Simulation summary

crystal  symmetry  functional  heat of formation [eV atom⁻¹]  measured
MnGe2F6  C2/c, no. 15  r2SCAN+U  -2.4  -
CoTi5N6  C2/m  r2SCAN  -1.6  -
GdSeO3Br  Pnma, no. 62  r2SCAN  -2.1  -
CdNp4O12  C2/m  r2SCAN+U  -2.8  -
Tc2O7  Pbca, no. 61  r2SCAN+rVV10  -1.4  formation enthalpy -1126.5 kJ/mol, or -1.2973 eV/atom (298.15 K)
MgIn  C2/m  r2SCAN  -0.1  -
BaSr2GaO  P4/mmm  r2SCAN+rVV10  -1.4  -
CrGaF4  C2/c, no. 15  r2SCAN+U  -2.6  -